Calculated properties

Task: estimate the r²SCAN result for Fe substituting for Pd in delafossite PdCoO2 (R-3m) (1 in 7) (remark: doubtful: the run may have ended in a false, metastable or unconverged electronic or spin state).
Answer: average bond length at the dopant site (2 nearest neighbors) 1.932 Å and relative variation of the volume per atom -0.277 %

Q: What does r²SCAN give for substitutional Sb on the Pt site (Sb_Pt) in L12 MnPt3 (substituted fraction x = 1/24)?
A: The lattice parameter a is 3.925 Å, the average bond length at the dopant site (12 nearest neighbors) is 2.807 Å and the relative variation of the volume per atom is 1.362 %.